Calculated properties

We ran ωB97M-V/SMD//B3LYP-D4 on the third transition state in the aqueous cleavage of the Si-N bond of Si(NH2)(OH)2-N(SiH3)2 (a cluster model of silicon nitride) by acid hydrolysis with H3O⁺ (3 further explicit waters, etchant at 1 mol/L, associative path; at this point: H transfer) and found that its Wiberg bond index (WBI) for the Si-N bond to the departing group is 0.55, its IAO atomic charge at the Si centre is 1.81 e and its IAO charge on the leaving N is -1.24 e.

We ran ωB97M-V/SMD//B3LYP-D4 on the second transition state for Si–N bond cleavage in Si(OH)3-N(CH3)2 (SiCN cluster model) by HF in aqueous solution (3 further explicit waters, etchant at 1 mol/L, associative path; at this point: Si-N breaks and H transfer) and found that its Wiberg bond index (WBI) for the Si-N bond to the departing group is 0.09, its IAO atomic charge at the Si centre is 1.97 e and its IAO charge on the leaving N is -0.51 e.

We ran ωB97M-V/SMD//B3LYP-D4 on the silicon nitride cluster model Si(NH2)3-N(SiH3)2 in the second intermediate state of its Si–N bond-breaking reaction with H2SO4 in water (3 further explicit waters, etchant at 1 mol/L, its parts already together, associative path; at this point: adduct) and found that its Wiberg bond index (WBI) for the Si-N bond to the departing group is 0.67, its IAO atomic charge at the Si centre is 1.74 e, its IAO charge on the leaving N is -1.35 e and its Wiberg bond order (WBO) of the new silicon–oxygen bond is 0.71.

When the intermediate in the aqueous cleavage of the Si-N bond of Si(OH)3-NHSi(OH)3 (a cluster model of silicon nitride) by HF (3 further explicit waters, etchant at 1 mol/L, associative path; at this point: adduct) is calculated with ωB97M-V/SMD//B3LYP-D4, the Wiberg bond index (WBI) for the Si-N bond to the departing group is 0.41, the IAO atomic charge at the Si centre is 1.91 e, the IAO charge on the leaving N is -0.98 e and the Wiberg bond order (WBO) of the new silicon–fluorine bond is 0.52.